First-principles data

| Compound | System | Functional | Remark | ¹⁷O quadrupole coupling constant (C_Q) [MHz] |
|---|---|---|---|---|
| InGaZnO$_{4}$ in a low-density amorphous state at 4.75 g/cm³ | O atom (bonded to 1 In and 2 Ga at 1.86 to 2.09 Å), defect-free, quenched sample 8 | LAK on r2SCAN geometries | such values missed their lab check; a learned potential made the glass | 4.72 |